Calculated properties

compound, space group, system, theory, result
monoclinic NbTaO5, "Pm, no. 6", -2% [001] uniaxial strain, PBEsol, calculated lowest direct band-gap energy E_dir 2.842 eV
cubic ordered In0.5Ga0.5, "Pm-3m, no. 221", -, LDA, calculated bandgap energy 0.00 eV
trigonal Zn5CdSTe5, "P3m1, no. 156", -, Stillinger-Weber (force field), volume 27.6 Å³/atom
rhombohedral MnCdTe2, "R3m, no. 160", pressure: 1.5 GPa, PBEsol0, maximum local spin moment 4.465 μB
orthorhombic NiPtCoMn, "Pmmm, no. 47", -, PBEsol, maximum local spin moment 2.866 μB
rhombohedral Ti2Si3C5, "R3m, no. 160", -, SevenNet-l3i5+D3(BJ) (machine-learned potential), volume 11.2 Å³/atom
trigonal ZnCd2S2Se, "P3m1, no. 156", +0.75% equibiaxial strain in (0001), Stillinger-Weber (force field), "energy relative to the unstrained structure 1.205 meV atom⁻¹; average in-plane normal stress (+ tensile, − compressive) 1.055 GPa"
orthorhombic YNa2S2F, "Cmmm, no. 65", -, SevenNet-0 (machine-learned potential), bulk modulus B 54 GPa